Computed values

Ga₂AsSb (P2₁, no. 4), (001) surface, 10.9-Å-thick slab by GGA-PBEsol -> electronic DOS in a window of about ±0.2 eV centered on the Fermi energy 0.386 states/eV per atom
hafnium triselenide (P2₁/m, no. 11), Pb on the Se site (site 2 of 3), 1 out of 24 by r2SCAN meta-GGA (remark: doubtful: it includes the strain energy of another functional's geometry) -> substitution energy 0.19 eV
CrPd₃Pt (Cm, no. 8) by GGA-PBEsol -> mean atomic volume 14.3 A^3/atom
O3-type sodium titanium disulfide, neutral Na interstitial, 28-atom supercell by PBEsol+DMFT -> maximum PM-phase persistent d-shell moment 0.545 μ_B, instantaneous d-shell moment (maximum over sites) 1.601 μ_B
Rb₂AgRhCl₆, (10-10) film, around 12 Å in thickness, indices relative to the ordered structure's axes, outermost Rb exchanged for Cs by mBEEF -> valence band maximum below the vacuum level 5.17 eV
In₂GaPSb₂ (I-4m2, no. 119), (100) surface, 10.9-Å-thick slab by DFT-LDA -> electron affinity 4.39 eV
Mg₂Cr₃GaS₈ (R-3m, no. 166), neutral Mg vacancy, supercell size: 28 atoms, reference: pure elements by SOGGA (remark: not the ground state; doubtful: it includes the strain energy of another functional's geometry) -> formation energy 3.84 eV
Ruddlesden–Popper Sr3Ti2O7 (I4/mmm), Bi substituting for Sr (12-fold site), 1 in 6 by mTASK (remark: doubtful: the moment doesn't fit the electron count, so bands are partly filled on this k-mesh) -> total spin moment per cell 0.750 μ_B, maximum atom-resolved spin moment 0.194 μ_B